formula & symmetry & theory & remark & ΔE$_{f}$ [eV per atom] \\
\hline
Cd3Mg4S6Se & R3m & optB88-vdW & doubtful: it includes the strain energy of another functional's geometry & -1.22 \\